Computed values

- Ta2Mn3Ge (P63/mmc, no. 194): r²SCAN max. atomic-sphere spin moment m_s 2.18 μ_B, altermagnetic stabilisation energy, min E_other − min E_AM -13 meV per magnetic atom
- Ga2AlTe3 (C2/m, no. 12): r²SCAN+rVV10 energy above the hull (EAH) 11 meV/atom, atomization energy per atom 3.31 eV per atom, crystal density 4.94 g/cc, spin-orbit-corrected formation energy per atom -0.415 eV per atom
- RbCuIrCl6 (C2, no. 5): r²SCAN+rVV10 enthalpy of formation -1.1 eV per atom
- CsAcMnSe3 (Cmcm, no. 63): r²SCAN+rVV10 effective mass of electrons along the crystallographic c axis 1.3 m₀, electron effective mass along [100] 7.2 m₀, conduction-band effective mass along b 18 m₀
- Mg2CoGe (P63/mmc): r²SCAN stiffness coefficient c11 205 GPa, stiffness coefficient c12 84.0 GPa, stiffness coefficient c13 39.0 GPa, stiffness coefficient c33 94.5 GPa, stiffness coefficient c44 69.6 GPa
- MgP2 (P21/c, no. 14): r²SCAN+SOC r2SCAN gap with SOC 1.00 eV
- KBC4O8 (Cmcm): r²SCAN+SOC r2SCAN gap with SOC 4.00 eV
- Li4ScNp3S8 (R-3m): r²SCAN μ_Sc 0.07 μ_B, μ_Np 3.59 μ_B
- Li2YUF8 (I-4, no. 82): HSE computed direct band gap 3.20 eV
- Ca3Pt2P3 (Cmcm, no. 63): r²SCAN minimum P–P interatomic distance 2.23 Å, shortest Pt–P bond length 2.36 Å, shortest Ca–P bond length 2.91 Å
- YScPdAg (F-43m): r²SCAN computed band-gap energy 0.0 eV
- K2BiNpS4 (P2/m, no. 10): r²SCAN+rVV10 spacing between the uppermost valence band and the next one of like spin 0.04 eV